r²SCAN predicts that rock-salt LaSb [Fm-3m] (r2SCAN structure) (remark: without dispersion, so weakly bound layers or chains may lie too far apart; its Fermi surface is small, so slight doping could change this greatly) has a specific Sharvin conductance, (001) plane of 0.0236 ×10¹⁵ S/m², a specific Sharvin conductance, (110) plane of 0.0247 ×10¹⁵ S/m² and a specific Sharvin conductance, (111) plane of 0.0251 ×10¹⁵ S/m².

GGA-PBEsol predicts that LiIrSn4 [I4/mcm] (r2SCAN-relaxed structure) has a specific Sharvin conductance, (001) plane of 0.287 ×10¹⁵ S/m², a specific Sharvin conductance, (100) plane of 0.133 ×10¹⁵ S/m², a specific Sharvin conductance, (110) plane of 0.139 ×10¹⁵ S/m², a specific Sharvin conductance, (101) plane of 0.199 ×10¹⁵ S/m² and a specific Sharvin conductance, (111) plane of 0.181 ×10¹⁵ S/m².

HSE06 gives cubic Laves phase Al2La [Fd-3m] (remark: not checked against measurements) a specific Sharvin conductance, (001) plane of 0.468 ×10¹⁵ S/m², a specific Sharvin conductance, (110) plane of 0.461 ×10¹⁵ S/m², a specific Sharvin conductance, (111) plane of 0.469 ×10¹⁵ S/m² and a ⟨G/A⟩ in the ballistic limit, averaged over all plane normals of 0.468 ×10¹⁵ S/m².

LAK gives beta-MoGe2 [I4/mmm] (r2SCAN structure) a specific Sharvin conductance, (001) plane of 0.0902 ×10¹⁵ S/m², a specific Sharvin conductance, (100) plane of 0.0914 ×10¹⁵ S/m², a specific Sharvin conductance, (110) plane of 0.0959 ×10¹⁵ S/m², a specific Sharvin conductance, (101) plane of 0.103 ×10¹⁵ S/m² and a specific Sharvin conductance, (111) plane of 0.100 ×10¹⁵ S/m².

LAK predicts that La2Al3Ge4 [Cmce] (relaxed using the r2SCAN functional, a the shortest axis and b the longest) has a specific Sharvin conductance, (001) plane of 0.225 ×10¹⁵ S/m², a specific Sharvin conductance, (100) plane of 0.343 ×10¹⁵ S/m², a specific Sharvin conductance, (010) plane of 0.170 ×10¹⁵ S/m², a specific Sharvin conductance, (110) plane of 0.331 ×10¹⁵ S/m², a specific Sharvin conductance, (101) plane of 0.323 ×10¹⁵ S/m² and a specific Sharvin conductance, (011) plane of 0.208 ×10¹⁵ S/m².

r2SCAN + SOC predicts that CaAg2 [Imma] (r2SCAN-relaxed structure, a < b < c) has a specific Sharvin conductance, (001) plane of 0.472 ×10¹⁵ S/m², a specific Sharvin conductance, (100) plane of 0.543 ×10¹⁵ S/m², a specific Sharvin conductance, (010) plane of 0.410 ×10¹⁵ S/m², a specific Sharvin conductance, (110) plane of 0.538 ×10¹⁵ S/m², a specific Sharvin conductance, (101) plane of 0.537 ×10¹⁵ S/m² and a specific Sharvin conductance, (011) plane of 0.440 ×10¹⁵ S/m².

HSE06 predicts that CaNi12B6 [R-3m] (r2SCAN-relaxed structure) has a specific Sharvin conductance, (0001) plane of 0.517 ×10¹⁵ S/m², a specific Sharvin conductance, (10-10) plane of 0.480 ×10¹⁵ S/m², a specific Sharvin conductance, (11-20) plane of 0.468 ×10¹⁵ S/m² and a specific Sharvin conductance, (10-11) plane of 0.493 ×10¹⁵ S/m².

LAK predicts that LiAg2Ge [Fm-3m] (remark: not checked against measurements) has a specific Sharvin conductance, (001) plane of 0.652 ×10¹⁵ S/m², a specific Sharvin conductance, (110) plane of 0.642 ×10¹⁵ S/m², a specific Sharvin conductance, (111) plane of 0.650 ×10¹⁵ S/m² and a ⟨G/A⟩ in the ballistic limit, averaged over all plane normals of 0.647 ×10¹⁵ S/m².

r²SCAN gives TlBi2 [P6/mmm] (r2SCAN-relaxed structure) (remark: without dispersion, so weakly bound layers or chains may lie too far apart; the lattice has imaginary phonons at 295 K in one or more functionals) a specific Sharvin conductance, (0001) plane of 0.711 ×10¹⁵ S/m², a specific Sharvin conductance, (10-10) plane of 0.603 ×10¹⁵ S/m², a specific Sharvin conductance, (11-20) plane of 0.631 ×10¹⁵ S/m² and a specific Sharvin conductance, (10-11) plane of 0.772 ×10¹⁵ S/m².

GGA-PBEsol gives YRh5 [P6/mmm] (remark: not checked against measurements; the lattice has imaginary phonons at 295 K in one or more functionals) a specific Sharvin conductance, (0001) plane of 1.16 ×10¹⁵ S/m², a specific Sharvin conductance, (10-10) plane of 0.897 ×10¹⁵ S/m², a specific Sharvin conductance, (11-20) plane of 0.934 ×10¹⁵ S/m², a specific Sharvin conductance, (10-11) plane of 1.13 ×10¹⁵ S/m² and a ⟨G/A⟩ in the ballistic limit, averaged over all plane normals of 1.05 ×10¹⁵ S/m².

r2SCAN + SOC predicts that Nb3Ir [Pm-3n] (r2SCAN-relaxed structure) has a specific Sharvin conductance, (001) plane of 0.494 ×10¹⁵ S/m², a specific Sharvin conductance, (110) plane of 0.505 ×10¹⁵ S/m² and a specific Sharvin conductance, (111) plane of 0.525 ×10¹⁵ S/m².

HSE06 gives NiPdTe [Pnma] (crystal structure from r²SCAN, cell edges b, c, a in order of increasing length) a specific Sharvin conductance, (111) plane of 0.498 ×10¹⁵ S/m².

r²SCAN gives CsCl-type LiTl (r2SCAN-relaxed structure) a specific Sharvin conductance, (001) plane of 0.779 ×10¹⁵ S/m², a specific Sharvin conductance, (110) plane of 0.872 ×10¹⁵ S/m² and a specific Sharvin conductance, (111) plane of 0.931 ×10¹⁵ S/m².

HSE06 gives Ca6Ag16N [Im-3m] (r2SCAN-relaxed structure) a specific Sharvin conductance, (001) plane of 0.300 ×10¹⁵ S/m², a specific Sharvin conductance, (110) plane of 0.290 ×10¹⁵ S/m² and a specific Sharvin conductance, (111) plane of 0.295 ×10¹⁵ S/m².

r2SCAN + SOC gives TiAs [P63/mmc] (r2SCAN structure) a specific Sharvin conductance, (0001) plane of 0.249 ×10¹⁵ S/m², a specific Sharvin conductance, (10-10) plane of 0.330 ×10¹⁵ S/m², a specific Sharvin conductance, (11-20) plane of 0.339 ×10¹⁵ S/m² and a specific Sharvin conductance, (10-11) plane of 0.327 ×10¹⁵ S/m².

r2SCAN + SOC gives SrNi2Al9 [P6/mmm] (r2SCAN-relaxed structure) a specific Sharvin conductance, (0001) plane of 0.434 ×10¹⁵ S/m², a specific Sharvin conductance, (10-10) plane of 0.363 ×10¹⁵ S/m², a specific Sharvin conductance, (11-20) plane of 0.364 ×10¹⁵ S/m² and a specific Sharvin conductance, (10-11) plane of 0.425 ×10¹⁵ S/m².

HSE06 predicts that Zr5AgPb3 [P63/mcm] (r2SCAN structure) has a specific Sharvin conductance, (0001) plane of 0.531 ×10¹⁵ S/m², a specific Sharvin conductance, (10-10) plane of 0.203 ×10¹⁵ S/m², a specific Sharvin conductance, (11-20) plane of 0.205 ×10¹⁵ S/m² and a specific Sharvin conductance, (10-11) plane of 0.435 ×10¹⁵ S/m².

r2SCAN + SOC gives LuNiGa2 [Cmcm] (relaxed using the r2SCAN functional, a the shortest axis and b the longest) a specific Sharvin conductance, (111) plane of 0.512 ×10¹⁵ S/m².

HSE06 predicts that NbAu2 [P6/mmm] (r2SCAN-relaxed structure) (remark: the lattice has imaginary phonons at 295 K in one or more functionals) has a specific Sharvin conductance, (0001) plane of 0.600 ×10¹⁵ S/m², a specific Sharvin conductance, (10-10) plane of 0.225 ×10¹⁵ S/m², a specific Sharvin conductance, (11-20) plane of 0.230 ×10¹⁵ S/m² and a specific Sharvin conductance, (10-11) plane of 0.533 ×10¹⁵ S/m².

r²SCAN predicts that filled Re3B-type V3PN (relaxed using the r2SCAN functional, a the shortest axis and b the longest) has a specific Sharvin conductance, (001) plane of 0.704 ×10¹⁵ S/m², a specific Sharvin conductance, (100) plane of 0.717 ×10¹⁵ S/m², a specific Sharvin conductance, (010) plane of 0.511 ×10¹⁵ S/m², a specific Sharvin conductance, (110) plane of 0.695 ×10¹⁵ S/m², a specific Sharvin conductance, (101) plane of 0.724 ×10¹⁵ S/m² and a specific Sharvin conductance, (011) plane of 0.645 ×10¹⁵ S/m².

HSE06 predicts that Mg5Ga2 [Ibam] (r2SCAN structure, axes c < a < b) has a specific Sharvin conductance, (001) plane of 0.452 ×10¹⁵ S/m², a specific Sharvin conductance, (100) plane of 0.441 ×10¹⁵ S/m², a specific Sharvin conductance, (010) plane of 0.485 ×10¹⁵ S/m², a specific Sharvin conductance, (110) plane of 0.465 ×10¹⁵ S/m², a specific Sharvin conductance, (101) plane of 0.460 ×10¹⁵ S/m² and a specific Sharvin conductance, (011) plane of 0.456 ×10¹⁵ S/m².

r²SCAN gives YAu3 [Pmmn] (relaxed using the r2SCAN functional, a the shortest axis and b the longest) a specific Sharvin conductance, (001) plane of 0.378 ×10¹⁵ S/m², a specific Sharvin conductance, (100) plane of 0.440 ×10¹⁵ S/m², a specific Sharvin conductance, (010) plane of 0.492 ×10¹⁵ S/m², a specific Sharvin conductance, (110) plane of 0.462 ×10¹⁵ S/m², a specific Sharvin conductance, (101) plane of 0.431 ×10¹⁵ S/m² and a specific Sharvin conductance, (011) plane of 0.450 ×10¹⁵ S/m².

GGA-PBEsol gives W2B [I4/mcm] (r2SCAN structure) (remark: the lattice has imaginary phonons at 295 K in one or more functionals) a specific Sharvin conductance, (001) plane of 1.03 ×10¹⁵ S/m², a specific Sharvin conductance, (100) plane of 0.877 ×10¹⁵ S/m², a specific Sharvin conductance, (110) plane of 0.904 ×10¹⁵ S/m², a specific Sharvin conductance, (101) plane of 0.975 ×10¹⁵ S/m² and a specific Sharvin conductance, (111) plane of 0.959 ×10¹⁵ S/m².

HSE06 predicts that YB6 [Pm-3m] (r2SCAN-relaxed structure) has a specific Sharvin conductance, (001) plane of 0.498 ×10¹⁵ S/m², a specific Sharvin conductance, (110) plane of 0.459 ×10¹⁵ S/m² and a specific Sharvin conductance, (111) plane of 0.469 ×10¹⁵ S/m².

GGA-PBEsol gives A15 Ta3Sn (r2SCAN-relaxed structure) a specific Sharvin conductance, (001) plane of 0.683 ×10¹⁵ S/m², a specific Sharvin conductance, (110) plane of 0.730 ×10¹⁵ S/m² and a specific Sharvin conductance, (111) plane of 0.744 ×10¹⁵ S/m².

GGA-PBEsol gives Li2Pd3B [P4_332] (r2SCAN-relaxed structure) a specific Sharvin conductance, (001) plane of 0.339 ×10¹⁵ S/m², a specific Sharvin conductance, (110) plane of 0.336 ×10¹⁵ S/m² and a specific Sharvin conductance, (111) plane of 0.336 ×10¹⁵ S/m².

r²SCAN predicts that Cu3Au-type PdCu3 (remark: not checked against measurements) has a specific Sharvin conductance, (001) plane of 0.887 ×10¹⁵ S/m², a specific Sharvin conductance, (110) plane of 0.958 ×10¹⁵ S/m², a specific Sharvin conductance, (111) plane of 0.931 ×10¹⁵ S/m² and a ⟨G/A⟩ in the ballistic limit, averaged over all plane normals of 0.927 ×10¹⁵ S/m².

r2SCAN + SOC predicts that YNiGa2 [Cmcm] (relaxed using the r2SCAN functional, a the shortest axis and b the longest) has a specific Sharvin conductance, (111) plane of 0.487 ×10¹⁵ S/m².

r2SCAN + SOC gives Hf3Ge2 [P4/mbm] (r2SCAN-relaxed structure) a specific Sharvin conductance, (001) plane of 0.502 ×10¹⁵ S/m², a specific Sharvin conductance, (100) plane of 0.419 ×10¹⁵ S/m², a specific Sharvin conductance, (110) plane of 0.396 ×10¹⁵ S/m², a specific Sharvin conductance, (101) plane of 0.501 ×10¹⁵ S/m² and a specific Sharvin conductance, (111) plane of 0.488 ×10¹⁵ S/m².

HSE06 predicts that HfOsP [P-62m] (r2SCAN-relaxed structure) has a specific Sharvin conductance, (0001) plane of 0.595 ×10¹⁵ S/m², a specific Sharvin conductance, (10-10) plane of 0.297 ×10¹⁵ S/m², a specific Sharvin conductance, (11-20) plane of 0.294 ×10¹⁵ S/m² and a specific Sharvin conductance, (10-11) plane of 0.530 ×10¹⁵ S/m².

r²SCAN predicts that LaPdCd2 [Cmcm] (relaxed using the r2SCAN functional, a the shortest axis and b the longest) has a specific Sharvin conductance, (111) plane of 0.402 ×10¹⁵ S/m².

HSE06 predicts that breithauptite (NiSb) (remark: not checked against measurements) has a specific Sharvin conductance, (0001) plane of 0.753 ×10¹⁵ S/m², a specific Sharvin conductance, (10-10) plane of 0.723 ×10¹⁵ S/m², a specific Sharvin conductance, (11-20) plane of 0.735 ×10¹⁵ S/m², a specific Sharvin conductance, (10-11) plane of 0.706 ×10¹⁵ S/m² and a ⟨G/A⟩ in the ballistic limit, averaged over all plane normals of 0.712 ×10¹⁵ S/m².